Simulation summary

Q: What does PBE0-D3(BJ)/SMD//B3LYP-D4 give for the wet-etch step in which H₃PO₄ and H₃O⁺ in water jointly break the Si-O bond of the SiO₂ cluster model Si(OSiH₃)₂F-OSiH₃ (extra explicit H2O: 3, etchant: 1 mol/L, preassociated, mechanism: associative) (remark: this method missed its lab check)?
A: The Gibbs energy of the reactant complex relative to the separated reactants (25 °C) is 20.1 kJ/mol, the Gibbs energy of the first transition state relative to the separated reactants (Si-O forms, 25 °C) is 57.6 kJ/mol, the Gibbs energy of the first intermediate relative to the separated reactants (adduct, 25 °C) is 45.8 kJ/mol, the Gibbs energy of the second intermediate relative to the separated reactants (adduct, 25 °C) is 57.6 kJ/mol, the Gibbs energy of the third transition state relative to the separated reactants (Si-O breaks, 25 °C) is 61.5 kJ/mol and the Gibbs energy of the product complex relative to the separated reactants (25 °C) is 30.2 kJ/mol.

Q: What does r2SCAN-D4/SMD//B3LYP-D4 give for the aqueous cleavage of the Hf-O bond of Hf(OH)3-OHf(OH)3 (a cluster model of HfO2) by HCl (3 further explicit waters, etchant at 1 mol/L, its parts already together, a path on which the metal first binds the new group) (remark: this method missed its lab check; includes the metal's uptake of water; the metal may hold too few waters; forms with a further bridge, which can be much lower, were left out)?
A: The Gibbs energy of the reactant complex relative to the separated reactants (25 °C) is -104.1 kJ/mol, the Gibbs energy of the first transition state relative to the separated reactants (Hf-Cl forms, 25 °C) is -87.2 kJ/mol, the Gibbs energy of the intermediate relative to the separated reactants (with the bond whole and a new group other than water on the metal, 25 °C) is -126.8 kJ/mol, the Gibbs energy of the second transition state relative to the separated reactants (Hf-O breaks, 25 °C) is -77.1 kJ/mol and the Gibbs energy of the product complex relative to the separated reactants (25 °C) is -86.2 kJ/mol.

Q: What does r2SCAN-D4/SMD//B3LYP-D4 give for the aqueous cleavage of the Si-N bond of Si(NH2)3-N(CH3)2 (a cluster model of SiCN) by F⁻ (3 further explicit waters, etchant at 1 mol/L, associative path) (remark: this method missed its lab check)?
A: The Gibbs energy of the reactant complex relative to the separated reactants (25 °C) is 21.1 kJ/mol, the Gibbs energy of the first transition state relative to the separated reactants (Si-F forms, 25 °C) is 64.7 kJ/mol, the Gibbs energy of the first intermediate relative to the separated reactants (adduct, 25 °C) is 44.5 kJ/mol, the Gibbs energy of the second intermediate relative to the separated reactants (adduct, 25 °C) is 24.1 kJ/mol, the Gibbs energy of the third transition state relative to the separated reactants (Si-N breaks, 25 °C) is 42.6 kJ/mol and the Gibbs energy of the product complex relative to the separated reactants (25 °C) is -20.0 kJ/mol.

Task: estimate the PBE0-D3(BJ)/SMD//B3LYP-D4 result for Ge–Si bond cleavage in GeH₂(SiH₃)-SiH₃ (a cluster model of SiGe) by F⁻ in aqueous solution (3 extra explicit H2O, [etchant] = 1 M, direct route, no adduct) (remark: this method missed its lab check).
Answer: Gibbs energy of the reactant complex relative to the separated reactants (25 °C) 36.8 kJ/mol, Gibbs energy of the first transition state relative to the separated reactants (Ge-F forms, Ge-O forms and Ge-Si breaks, 25 °C) 174.1 kJ/mol, Gibbs energy of the intermediate relative to the separated reactants (with the bond broken and a new group on the center, 25 °C) 168.4 kJ/mol, Gibbs energy of the second transition state relative to the separated reactants (H transfer, 25 °C) 168.3 kJ/mol and Gibbs energy of the product complex relative to the separated reactants (25 °C) 74.8 kJ/mol

Q: What does ωB97M-V/C-PCM//B3LYP-D4 give for the aqueous cleavage of the Si-O bond of Si(OSiH3)2(NH2)-OSiH3 (a cluster model of silicon oxynitride) by acid hydrolysis with H3O⁺ (3 further explicit waters, etchant at 1 mol/L, associative path) (remark: this method missed its lab check)?
A: The Gibbs energy of the reactant complex relative to the separated reactants (25 °C) is 4.1 kJ/mol, the Gibbs energy of the first transition state relative to the separated reactants (Si-O forms, 25 °C) is 7.2 kJ/mol, the Gibbs energy of the first intermediate relative to the separated reactants (adduct, 25 °C) is 0.0 kJ/mol, the Gibbs energy of the second transition state relative to the separated reactants (H transfer, 25 °C) is 13.9 kJ/mol, the Gibbs energy of the second intermediate relative to the separated reactants (adduct, 25 °C) is 18.2 kJ/mol and the Gibbs energy of the third intermediate relative to the separated reactants (adduct, 25 °C) is 17.0 kJ/mol.

Q: What does r2SCAN-D4/SMD//B3LYP-D4 give for the aqueous cleavage of the Si-H bond of SiH(SiH3)2-H (a cluster model of silicon) by HCl (3 further explicit waters, etchant at 1 mol/L, its parts already together, direct path with no adduct) (remark: this method missed its lab check)?
A: The Gibbs energy of the reactant complex relative to the separated reactants (25 °C) is 30.1 kJ/mol, the Gibbs energy of the transition state relative to the separated reactants (Si-Cl forms, Si-H breaks and 2 H transfers, 25 °C) is 97.8 kJ/mol and the Gibbs energy of the product complex relative to the separated reactants (25 °C) is -4.6 kJ/mol.

Q: What does ωB97M-V/C-PCM//B3LYP-D4 give for HF₂⁻-mediated cleavage of the Si–O bond of Si(OH)₂-O in cyclic Si(OH)₂O(SiH₂O), a molecular model of strained SiO₂, in water (3 additional explicit water molecules, 1 M etchant, associative mechanism) (remark: this method missed its lab check)?
A: The Gibbs energy of the reactant complex relative to the separated reactants (25 °C) is 4.9 kJ/mol, the Gibbs energy of the first transition state relative to the separated reactants (Si-F forms and H transfer, 25 °C) is 21.1 kJ/mol, the Gibbs energy of the intermediate relative to the separated reactants (adduct, 25 °C) is -34.4 kJ/mol, the Gibbs energy of the second transition state relative to the separated reactants (Si-O breaks and H transfer, 25 °C) is -33.2 kJ/mol and the Gibbs energy of the product complex relative to the separated reactants (25 °C) is -103.1 kJ/mol.

Task: estimate the DLPNO-CCSD(T)/CBS//B3LYP-D4 plus ωB97M-V/SMD solvation result for aqueous In-P scission with HCl as the etching species (In(OH)₂(H₂O)-PH₂ cluster for InP) (pathway with the new ligand coordinating to the metal first, 3 additional explicit waters, preformed etchant complex at 1 mol/L) (remark: this method missed its lab check; includes the metal's uptake of water; the metal may hold too few waters).
Answer: Gibbs energy of the reactant complex relative to the separated reactants (25 °C) -47.4 kJ/mol, Gibbs energy of the first transition state relative to the separated reactants (In-Cl forms, 25 °C) -36.0 kJ/mol, Gibbs energy of the first intermediate relative to the separated reactants (with the bond whole and a new group other than water on the metal, 25 °C) -75.9 kJ/mol, Gibbs energy of the second transition state relative to the separated reactants (H transfer, 25 °C) 18.8 kJ/mol, Gibbs energy of the second intermediate relative to the separated reactants (with the bond whole and a new group other than water on the metal, 25 °C) -41.2 kJ/mol and Gibbs energy of the third transition state relative to the separated reactants (In-P breaks, 25 °C) -40.6 kJ/mol

Q: What does PBE0-D3(BJ)/SMD//B3LYP-D4 give for the cleavage of the Si-N bond in SiF₃-N(SiH₃)₂ (Si3N4 cluster model) by aqueous HF in the presence of HCl (extra explicit H2O: 3, etchant: 1 mol/L, preassociated, mechanism: associative) (remark: this method missed its lab check)?
A: The Gibbs energy of the reactant complex relative to the separated reactants (25 °C) is 36.0 kJ/mol, the Gibbs energy of the first transition state relative to the separated reactants (Si-F forms, 25 °C) is 49.0 kJ/mol, the Gibbs energy of the first intermediate relative to the separated reactants (adduct, 25 °C) is 35.3 kJ/mol, the Gibbs energy of the second transition state relative to the separated reactants (H transfer, 25 °C) is 38.8 kJ/mol, the Gibbs energy of the second intermediate relative to the separated reactants (adduct, 25 °C) is 4.9 kJ/mol and the Gibbs energy of the third transition state relative to the separated reactants (Si-O forms and H transfer, 25 °C) is 18.6 kJ/mol.

Task: estimate the ωB97M-V/C-PCM//B3LYP-D4 result for the cleavage of the Si–C bond in Si(CH₂SiH₃)(OH)₂-CH₂SiH₃ (model cluster for SiC or SiCO) by aqueous HF₂⁻ (3 additional explicit water molecules, 1 M etchant, associative mechanism) (remark: this method missed its lab check).
Answer: Gibbs energy of the reactant complex relative to the separated reactants (25 °C) 13.6 kJ/mol, Gibbs energy of the first transition state relative to the separated reactants (Si-F forms, 25 °C) 71.4 kJ/mol, Gibbs energy of the intermediate relative to the separated reactants (adduct, 25 °C) 50.5 kJ/mol, Gibbs energy of the second transition state relative to the separated reactants (Si-C breaks and 3 H transfers, 25 °C) 145.6 kJ/mol and Gibbs energy of the product complex relative to the separated reactants (25 °C) -81.2 kJ/mol

Q: What does r2SCAN-D4/SMD//B3LYP-D4 give for the aqueous cleavage of the Si-O bond of Si(NHSiH3)(OSiH3)(OH)-OSiH3 (a cluster model of silicon oxynitride) by acid hydrolysis with H3O⁺ (3 further explicit waters, etchant at 1 mol/L, associative path) (remark: this method missed its lab check)?
A: The Gibbs energy of the reactant complex relative to the separated reactants (25 °C) is 28.0 kJ/mol, the Gibbs energy of the first transition state relative to the separated reactants (Si-O forms, 25 °C) is 48.4 kJ/mol, the Gibbs energy of the first intermediate relative to the separated reactants (adduct, 25 °C) is 30.6 kJ/mol, the Gibbs energy of the second intermediate relative to the separated reactants (adduct, 25 °C) is 34.9 kJ/mol, the Gibbs energy of the third transition state relative to the separated reactants (H transfer, 25 °C) is 42.8 kJ/mol and the Gibbs energy of the third intermediate relative to the separated reactants (adduct, 25 °C) is 47.4 kJ/mol.

Task: estimate the LC-ωPBE-D3(BJ)/SMD//B3LYP-D4 result for the aqueous cleavage of the Si-O bond of Si(C3H7)(OH)2-OSiH3 (a cluster model of a low-k film or a silane's monolayer) by water (helped by H3PO4) (3 additional explicit water molecules, 1 M etchant, associative mechanism) (remark: this method missed its lab check).
Answer: Gibbs energy of the reactant complex relative to the separated reactants (25 °C) 29.4 kJ/mol, Gibbs energy of the first transition state relative to the separated reactants (Si-O forms, 25 °C) 86.4 kJ/mol, Gibbs energy of the intermediate relative to the separated reactants (adduct, 25 °C) 80.4 kJ/mol, Gibbs energy of the second transition state relative to the separated reactants (Si-O breaks and 2 H transfers, 25 °C) 90.0 kJ/mol and Gibbs energy of the product complex relative to the separated reactants (25 °C) 45.2 kJ/mol

Task: estimate the ωB97M-V/C-PCM//B3LYP-D4 result for the aqueous cleavage of the Sc-O bond of Sc(OH)2(H2O)-OSc(OH)2(H2O) (a cluster model of Sc2O3) by H2O2 (keeping its O-O bond) (3 further explicit waters, etchant at 1 mol/L, a path on which the metal first binds the new group) (remark: this method missed its lab check; includes the metal's uptake of water; the metal may hold too few waters; forms with a further bridge, which can be much lower, were left out).
Answer: Gibbs energy of the reactant complex relative to the separated reactants (25 °C) -80.2 kJ/mol, Gibbs energy of the first transition state relative to the separated reactants (Sc-O forms, 25 °C) -61.2 kJ/mol, Gibbs energy of the first intermediate relative to the separated reactants (with the bond whole and a new group other than water on the metal, 25 °C) -91.0 kJ/mol, Gibbs energy of the second transition state relative to the separated reactants (H transfer, 25 °C) -79.9 kJ/mol, Gibbs energy of the second intermediate relative to the separated reactants (with the bond whole and a new group other than water on the metal, 25 °C) -103.8 kJ/mol and Gibbs energy of the third transition state relative to the separated reactants (Sc-O breaks, 25 °C) -58.7 kJ/mol

Task: estimate the ωB97M-V/SMD//B3LYP-D4 result for F⁻-promoted Si–O bond hydrolysis of the SiO₂ cluster model Si(OH)₂F-OSiH₃ in water (3 additional explicit water molecules, 1 M etchant, associative mechanism) (remark: this method missed its lab check).
Answer: Gibbs energy of the reactant complex relative to the separated reactants (25 °C) 2.0 kJ/mol, Gibbs energy of the first transition state relative to the separated reactants (Si-O forms, 25 °C) 31.4 kJ/mol, Gibbs energy of the first intermediate relative to the separated reactants (adduct, 25 °C) 30.7 kJ/mol, Gibbs energy of the second intermediate relative to the separated reactants (adduct, 25 °C) 34.6 kJ/mol, Gibbs energy of the third transition state relative to the separated reactants (Si-O breaks and H transfer, 25 °C) 39.2 kJ/mol and Gibbs energy of the product complex relative to the separated reactants (25 °C) 15.9 kJ/mol

Task: estimate the r2SCAN-D4/SMD//B3LYP-D4 result for the aqueous cleavage of the Si-O bond of Si(CH3)3-OSi(OH)3 (a cluster model of a silylated oxide or low-k film) by HF with acetic acid (3 further explicit waters, etchant at 1 mol/L, its parts already together, associative path) (remark: this method missed its lab check).
Answer: Gibbs energy of the reactant complex relative to the separated reactants (25 °C) 5.8 kJ/mol, Gibbs energy of the first transition state relative to the separated reactants (Si-F forms and 2 H transfers, 25 °C) 83.2 kJ/mol, Gibbs energy of the intermediate relative to the separated reactants (adduct, 25 °C) 83.7 kJ/mol, Gibbs energy of the second transition state relative to the separated reactants (Si-O breaks and 3 H transfers, 25 °C) 84.2 kJ/mol and Gibbs energy of the product complex relative to the separated reactants (25 °C) 7.8 kJ/mol

Q: What does ωB97M-V/SMD//B3LYP-D4 give for aqueous Ga-N scission with HF as the etching species (Ga(OH)₂(H₂O)-NH₂ cluster for GaN) (3 added explicit waters, c(etchant) = 1 mol/L, via initial addition of the new group to the metal) (remark: this method missed its lab check; includes the metal's uptake of water; the metal may hold too few waters)?
A: The Gibbs energy of the reactant complex relative to the separated reactants (25 °C) is 17.8 kJ/mol, the Gibbs energy of the first transition state relative to the separated reactants (Ga-F forms and 3 H transfers, 25 °C) is 23.6 kJ/mol, the Gibbs energy of the intermediate relative to the separated reactants (with the bond whole and a new group other than water on the metal, 25 °C) is -9.4 kJ/mol, the Gibbs energy of the second transition state relative to the separated reactants (Ga-N breaks, 25 °C) is 31.9 kJ/mol and the Gibbs energy of the product complex relative to the separated reactants (25 °C) is -12.1 kJ/mol.